{"compound": "ordered Zr0.5Ti0.5N", "space_group": "P4/mmm", "system": "pair of Ti_Zr and Zr_Ti antisite defects, charge: 0", "method": "r²SCAN", "total energy change on exchanging the positions of two nearby atoms [eV]": -0.31}
{"compound": "Al6Ge5", "space_group": "R-3c", "system": "pair of Al_Ge and Ge_Al antisite defects, charge: 0", "method": "r²SCAN", "total energy change on exchanging the positions of two nearby atoms [eV]": 1.08}
{"compound": "FeW2B2", "space_group": "P4/mbm", "system": "pair of Fe_W and W_Fe antisite defects, charge: 0", "method": "r²SCAN", "total energy change on exchanging the positions of two nearby atoms [eV]": 1.46}
{"compound": "anorpiment (As2S3)", "system": "pair of As_S and S_As antisite defects, charge: 0", "method": "r2SCAN+rVV10", "total energy change on exchanging the positions of two nearby atoms [eV]": 1.48}